bare (100) face of TiN, (2,4-dimethylpentadienyl)(ethylcyclopentadienyl)ruthenium adsorbed on a full inhibitor layer of butylphosphonic acid (bound by BuPO3H2 → PC4H10O3* + ½ H2; 5.6 per nm²), less one molecule per cell,, 1.78 nm² cell by transition-state theory on optB88-vdW//r2SCAN+rVV10 (remark: not checked against measurements; with estimated vibrations) → log10 of the rate constant of molecular desorption in s⁻¹ (150 °C) 9.2, log10 of the rate constant of molecular desorption in s⁻¹ (250 °C) 11.1, log10 of the rate constant of molecular desorption in s⁻¹ (350 °C) 12.3
methylated amorphous SiO2 (a model of SiOCH), with 2.8 Si-CH3 and 1.4 OH per nm², HfCl4 adsorbed on a full inhibitor layer of (dimethylamino)trimethylsilane (bound by SiMe3(NMe2) + H* → SiC3H9* + C2H7N; 0.7 per nm²), 1.45 nm² cell by transition-state theory on HSE06-D3(BJ)//r2SCAN+rVV10 (remark: not checked against measurements; one patch of a glass that a learned potential made; the slab may have a lower form; with estimated vibrations) → log10 of the rate constant of molecular desorption in s⁻¹ (150 °C) 10.3, log10 of the rate constant of molecular desorption in s⁻¹ (250 °C) 11.5, log10 of the rate constant of molecular desorption in s⁻¹ (350 °C) 12.3
bare W(110), bis(ethylcyclopentadienyl)ruthenium adsorbed on a full inhibitor layer of ethanol (bound by EtOH → C2H5O* + ½ H2; 6.7 per nm²), less one molecule per cell,, 1.48 nm² cell by transition-state theory on optB88-vdW//r2SCAN+rVV10 (remark: not checked against measurements; the reference layer relaxed to a lower form; with estimated vibrations) → log10 of the rate constant of molecular desorption in s⁻¹ (150 °C) 10.6, log10 of the rate constant of molecular desorption in s⁻¹ (250 °C) 12.1, log10 of the rate constant of molecular desorption in s⁻¹ (350 °C) 13.1
β-Si3N4(0001) with 6.0 OH and 6.0 NH per nm², carrying the product of O-H* + MoCl5 → O-MoCl4* + HCl, H2 adsorbed, 1.50 nm² cell by transition-state theory on optB88-vdW//r2SCAN+rVV10 (remark: not checked against measurements; the precursor's own reaction is doubtful; the slab has a lower form) → log10 of the rate constant of molecular desorption in s⁻¹ (150 °C) 12.2, log10 of the rate constant of molecular desorption in s⁻¹ (250 °C) 12.1, log10 of the rate constant of molecular desorption in s⁻¹ (350 °C) 12.0, log10 of the rate constant of molecular desorption in s⁻¹ (450 °C) 11.9
clean Ru(0001), bis(2,4-dimethylpentadienyl)ruthenium adsorbed on a full inhibitor layer of butanethiol (bound by BuSH → C4H9S* + ½ H2; 5.7 per nm²), less one molecule per cell,, 1.57 nm² cell by transition-state theory on r2SCAN+rVV10 (remark: not checked against measurements; with estimated vibrations) → log10 of the rate constant of molecular desorption in s⁻¹ (150 °C) 12.2
a-Al2O3 slab with 7.2 surface OH per nm², bis(ethylbenzene)molybdenum adsorbed on a full inhibitor layer of acetic acid (bound by AcOH + OH* → C2H3O2* + H2O; 5.4 per nm²), 1.11 nm² cell by transition-state theory on rev-vdW-DF2//r2SCAN+rVV10 (remark: not checked against measurements; one patch of a glass that a learned potential made; the reference layer relaxed to a lower form; the slab has a lower form; with estimated vibrations) → log10 of the rate constant of molecular desorption in s⁻¹ (150 °C) 11.8